Simulation summary

At the SevenNet-l3i5 (machine-learned potential) level, ZrNiCuSi2 [I-4m2] (+1.2% uniaxial strain along [100]) (remark: without LO-TO splitting) shows a top zone-centre optical mode of 496 1/cm.